compound, space group, system, theory, remark, work function [eV]
TaPt₈ (001), I4/mmm, 7.8 Å thick layer, HISS, -, 5.34
IrZn8, -, "(100) film, about 8 Å thick ({110} on the underlying cubic axes)", HSE06, -, 3.79
Y₂Pt₂In₃ (001), C2/m, 13.6 Å thick layer, HSE06, -, 3.97
CaPt₂GaSi (100), P4/nmm, 6.2 Å thick layer, HSE12s, doubtful, 3.97
WPd₅Cu₄ (110), P4/mmm, 7.9 Å thick layer, optB88-vdW, -, 5.07
MgVRu2, P4/mmm, "(110) surface, 4.2 Å film", r2SCAN, -, 4.58
Sr₃CaZn₂, -, "thin (110)-oriented layer, thickness ~8 Å, Y replacing the outermost Ca atoms", WC, -, 1.50
Ta₃W₃Mo (112̄0), R3m, 11.3 Å thick layer, HSEsol, -, 4.96
WIr₂Ga (110), P4/mmm, 10.0 Å thick layer, LDA, -, 4.80
Ag₃Al (100), C2/m, 4.0 Å thick layer, r2SCAN, doubtful, 4.26
Sc₂PAs (112̄0), P6₃/mmc, 9.4 Å thick layer, AM05, -, 4.00
Ir2Ni, Pnma, "(001) surface, 3.9 Å film", PBEsol, -, 4.85
Ti₂VSi₃ (010), Amm2, 5.6 Å thick layer, LDA, -, 4.74
Y₅Ir₂, -, "thin (001)-oriented layer, thickness ~7 Å, Cu replacing the outermost Ir atoms", HSE12+SOC, -, 3.11
Sc₂PdSi₂, -, "thin (100)-oriented layer, approximately 13 Å thick, indexed in the ordered unit cell, with Lu on the outermost Sc sites", HSE06, -, 3.41
Ti₂NbAl₃ (101̄0), P3̄m1, 7.8 Å thick layer, PBEsol, -, 4.08
Sc₄RhGa₃ (110), P4/mmm, 9.3 Å thick layer, HSE06, -, 3.91
Zr₂TaSnSe₈, Pm, "ultrathin sheet, 2-layer", HSE06+D3(BJ), -, 5.43
Sc₂RuSn, -, "thin (110)-oriented layer, approximately 9 Å thick, indexed in the ordered unit cell, with Fe on the outermost Ru sites", HSE06, doubtful: the result may owe much to the strain of another method's geometry, 3.91
CoCu₈ (001), I4/mmm, 3.6 Å thick layer, r2SCAN, "doubtful: the k-mesh, or the interpolation on it, may be too coarse", 4.61
VMoSi (101̄0), P6̄2m, 11.5 Å thick layer, PBEsol, -, 4.66
V₃S₂, I4/mmm, "ultrathin sheet, 1L", HSE06+D3(BJ), -, 4.29
TiW₃ (010), Immm, 4.4 Å thick layer, MS-B86bl, -, 4.46
TaNbC, P3m1, "(11-20) surface, 6.2 Å film", PBEsol, -, 3.55